Simulation summary

With HSE06 on r²SCAN+rVV10 geometries, we obtain for a slab model of the antipolar orthorhombic Pbca Hf₀.₅Zr₀.₅O₂ (100) surface (free-standing, 6 cation layers) (indexed on a 10.0 × 5.2 × 5.1 Å cell, Hf and Zr in alternate planes, bare) (remark: not checked against measurements) a surface energy σ (mean of both faces) of 1.84 J/m2, an excess energy over the monoclinic bulk crystal (space group P21/c) of 563.9 meV per cation, a total energy of the corresponding bulk phase relative to the bulk m-phase (P21/c) of 55.4 meV per cation and a vacuum-level difference ΔE_vac between the two sides (absolute value) of 0.00 eV.